Calculated properties

formula	space group	system	functional	remark	result
Hf₂Zr₆ON	I4/mmm, no. 139	-	rMS-RPBEl	-	near-Fermi-level density of states (DOS, window half-width ≈ 0.4 eV) 0.798 states/eV per atom
Y₃Cu₄Ge₄	Immm, no. 71	-	r2SCAN	doubtful: the average over energy may be far from the value at the Fermi level itself, and can even change the other way	near-Fermi-level density of states (DOS, window half-width ≈ 0.4 eV) 0.218 states/eV per atom
ScFe₆Ge₄	R-3m, no. 166	spins parallel	SOGGA	-	near-Fermi-level density of states (DOS, window half-width ≈ 0.4 eV) 1.000 states/eV per atom; spin polarization near the Fermi level -38.68 %; largest local magnetic moment (spin contribution) 1.714 μB
UMo₄Al₈	I4/mmm, no. 139	-	r2SCAN	doubtful: the cell isn't fully relaxed	near-Fermi-level density of states (DOS, window half-width ≈ 0.4 eV) 0.694 states/eV per atom; spin polarization near the Fermi level 12.41 %; largest local magnetic moment (spin contribution) 2.254 μB
ScRhCoSi₂	C2, no. 5	+1% uniaxial strain along [100]	r2SCAN	-	near-Fermi-level density of states (DOS, window half-width ≈ 0.4 eV) 0.474 states/eV per atom; strain energy Es 1.252 meV/atom; σ (uniaxial, tension positive) 2.692 GPa
TaAg₃Al₂	P6₃/mmc, no. 194	-	PBEsol	-	near-Fermi-level density of states (DOS, window half-width ≈ 0.4 eV) 0.453 states/eV per atom; G_Hill 41.75 GPa; E_VRH 113.0 GPa; C11 217.8 GPa; C12 125.5 GPa; C13 72.10 GPa
VWMoPd	I4mm, no. 107	-	HISS	-	near-Fermi-level density of states (DOS, window half-width ≈ 0.4 eV) 0.479 states/eV per atom
CsPrCdSe₃	Cmcm, no. 63	-2% biaxial strain in the (001) plane	PBEsol	-	near-Fermi-level density of states (DOS, window half-width ≈ 0.4 eV) 0.937 states/eV per atom; spin polarization near the Fermi level 99.99 %; largest local magnetic moment (spin contribution) 2.030 μB; average in-plane normal stress (+ tensile, − compressive) -1.139 GPa
Hf₄Zn₂In₅	P2/m, no. 10	-	PBEsol	-	near-Fermi-level density of states (DOS, window half-width ≈ 0.4 eV) 0.420 states/eV per atom
Ni₆GaAl₅	Cmmm, no. 65	-	PBEsol	-	near-Fermi-level density of states (DOS, window half-width ≈ 0.4 eV) 0.446 states/eV per atom; G_Hill 77.59 GPa; E_VRH 202.7 GPa; νH 0.306; polycrystalline P-wave velocity 6.508 km s⁻¹; transverse wave speed cT in a polycrystalline solid 3.438 km s⁻¹
Ba3NiRu2Ir3As6	F222	-1.2% biaxial strain in the (100) plane	r2SCAN	-	near-Fermi-level density of states (DOS, window half-width ≈ 0.4 eV) 0.531 states/eV per atom; strain energy Es 3.109 meV/atom; average in-plane normal stress (+ tensile, − compressive) -2.064 GPa
FeIr9Cu2	P4/mmm	-	PBEsol	-	near-Fermi-level density of states (DOS, window half-width ≈ 0.4 eV) 1.319 states/eV per atom; spin polarization near the Fermi level 8.59 %